{"formula": "zinc-blende GaP", "sg": "F-43m", "case": "Sn on P's site, charge +1, spin 1, about C3v symmetry, nucleus: P with 4 Ga at 2.34 to 2.38 Å, 3.88 Å from the atom with the most spin, mean of 6 alike", "xc": "hybrid DFT (HSE06)", "remark": "the ground state is unsure; the isotropic part lacks core polarization", "smallest-magnitude principal value of the ³¹P hyperfine tensor [MHz]": 5.92, "³¹P A-tensor principal component of second-largest magnitude [MHz]": 7.78, "³¹P A-tensor principal component of greatest magnitude [MHz]": 46.1}